{"compound": "trigonal Pt2Al3", "space_group": "P-3m1, no. 164", "system": "under +2.25% shear between [0001] and [1-100]", "method": "TM", "DOS near E_F (about ±0.2 eV) [states/eV per atom]": 0.174, "strain energy per atom [meV/atom]": 2.045, "shear stress σ_s [GPa]": 1.847}
{"compound": "orthorhombic LaZrAgN", "space_group": "Cmcm, no. 63", "system": "+2% equibiaxial strain in (100)", "method": "PBEsol", "DOS near E_F (about ±0.2 eV) [states/eV per atom]": 0.637, "strain energy per atom [meV/atom]": 9.167, "⟨σ_∥⟩ (tension positive) [GPa]": 3.938}
{"compound": "tetragonal HfTiZr4In4", "space_group": "P4/m, no. 83", "method": "rVV10", "remark": "doubtful: the run may have ended in a false, metastable or unconverged electronic or spin state", "DOS near E_F (about ±0.2 eV) [states/eV per atom]": 1.388, "highest spin moment of any atom [Bohr magnetons]": 0.000}
{"compound": "YAgPb", "space_group": "P63/mmc", "method": "r2SCAN", "DOS near E_F (about ±0.2 eV) [states/eV per atom]": 0.368}
{"compound": "orthorhombic U2CoPtGe", "space_group": "Pmc21, no. 26", "method": "LDA", "DOS near E_F (about ±0.2 eV) [states/eV per atom]": 1.692, "highest spin moment of any atom [Bohr magnetons]": 0.002}
{"compound": "orthorhombic Pt5Zn3", "space_group": "Cmmm, no. 65", "system": "-1% [001] uniaxial strain", "method": "r2SCAN", "DOS near E_F (about ±0.2 eV) [states/eV per atom]": 0.520, "strain energy per atom [meV/atom]": 0.615, "axial stress under uniaxial loading (tensile positive) [GPa]": -1.287}
{"compound": "2H-NbS2", "space_group": "P63/mmc, no. 194", "method": "r2SCAN+D3(BJ)", "DOS near E_F (about ±0.2 eV) [states/eV per atom]": 0.886}
{"compound": "hexagonal In2Te", "space_group": "P63/mmc, no. 194", "system": "keeping the In2Se lattice", "method": "SCAN", "DOS near E_F (about ±0.2 eV) [states/eV per atom]": 0.401}
{"compound": "tetragonal VO", "space_group": "P4/nmm, no. 129", "method": "r2SCAN", "DOS near E_F (about ±0.2 eV) [states/eV per atom]": 0.674, "mean carrier speed at the Fermi energy [10⁵ m/s]": 3.796}
{"compound": "shandite-type Ni3In2Se2", "method": "TASK", "DOS near E_F (about ±0.2 eV) [states/eV per atom]": 0.495}
{"compound": "monoclinic Pt2VS6", "space_group": "C2/m, no. 12", "method": "rVV10+SOC", "DOS near E_F (about ±0.2 eV) [states/eV per atom]": 0.474, "highest spin moment of any atom [Bohr magnetons]": 1.098, "magnitude of the largest atomic orbital magnetic moment [Bohr magnetons]": 0.040}
{"compound": "hexagonal InAs", "space_group": "P-6m2, no. 187", "method": "TPSS", "DOS near E_F (about ±0.2 eV) [states/eV per atom]": 0.541}
{"compound": "Ta4Au", "space_group": "Fmmm", "method": "r2SCAN+rVV10", "DOS near E_F (about ±0.2 eV) [states/eV per atom]": 0.897}
{"compound": "hexagonal UNiSb", "space_group": "P63/mmc, no. 194", "method": "LDA", "remark": "doubtful: this method may have relaxed the cell to another structure than the given one", "DOS near E_F (about ±0.2 eV) [states/eV per atom]": 1.634}
{"compound": "tetragonal Ca5Cd4Al", "space_group": "P4/mmm, no. 123", "method": "LDA", "remark": "doubtful", "DOS near E_F (about ±0.2 eV) [states/eV per atom]": 0.630}
{"compound": "HfPd5Al4", "space_group": "P4/mmm", "method": "r2SCAN+SOC", "DOS near E_F (about ±0.2 eV) [states/eV per atom]": 0.483}
{"compound": "rhombohedral Ta2Al3Ti2", "space_group": "R-3m, no. 166", "method": "r2SCAN+SOC", "DOS near E_F (about ±0.2 eV) [states/eV per atom]": 0.846}
{"compound": "tetragonal La2P", "space_group": "I4/mmm, no. 139", "method": "LAK", "DOS near E_F (about ±0.2 eV) [states/eV per atom]": 1.126}
{"compound": "tetragonal TaRuCo2", "space_group": "P4/mmm, no. 123", "system": "+2.4% [100] uniaxial strain", "method": "PBEsol", "DOS near E_F (about ±0.2 eV) [states/eV per atom]": 1.037, "mean carrier speed at the Fermi energy [10⁵ m/s]": 3.198, "strain energy per atom [meV/atom]": 4.976, "axial stress under uniaxial loading (tensile positive) [GPa]": 5.389}
{"compound": "orthorhombic Ta3B4", "space_group": "Immm, no. 71", "system": "-0.75% [001] uniaxial strain", "method": "r2SCAN", "DOS near E_F (about ±0.2 eV) [states/eV per atom]": 0.251, "strain energy per atom [meV/atom]": 1.013, "axial stress under uniaxial loading (tensile positive) [GPa]": -4.043}
{"compound": "monoclinic TaTi2Se6", "space_group": "C2/m, no. 12", "method": "rVV10", "DOS near E_F (about ±0.2 eV) [states/eV per atom]": 0.468}
{"compound": "rhombohedral Pb2SiC", "space_group": "R3m, no. 160", "method": "LDA", "DOS near E_F (about ±0.2 eV) [states/eV per atom]": 0.300}
{"compound": "tetragonal NaAlSi", "space_group": "P4/nmm, no. 129", "system": "+2% equibiaxial strain in (001)", "method": "PBEsol+D3(BJ)", "DOS near E_F (about ±0.2 eV) [states/eV per atom]": 0.142, "strain energy per atom [meV/atom]": 5.233, "⟨σ_∥⟩ (tension positive) [GPa]": 2.158}
{"compound": "monoclinic TiVS3Se", "space_group": "Pm, no. 6", "method": "rVV10", "DOS near E_F (about ±0.2 eV) [states/eV per atom]": 0.503, "spin polarisation of the electronic states near the Fermi level [%]": 67.96, "Hill-averaged shear modulus G_H [GPa]": 25.50, "Hill Young's modulus E_H [GPa]": 63.35, "highest spin moment of any atom [Bohr magnetons]": 0.973, "ν_H": 0.242}